compound & case & functional & remark & ¹⁷O C_Q [MHz] \\
\hline
amorphous InGaZnO4 of low density (5.24 g/cm³) & O atom (bonded to 2 In and 1 Ga; 2.81 Å from the defect) at an O vacancy holding one H (charge +1; as H on metal; the missing O was bonded to 2 Ga and 2 Zn; nearest metals Ga at 1.8 Å, Ga at 1.9 Å, Zn at 2.6 Å, Zn at 3.3 Å and Zn at 3.6 Å) & HSE06 on r2SCAN geometries & such values missed their lab check; a learned potential made the glass & 4.85 \\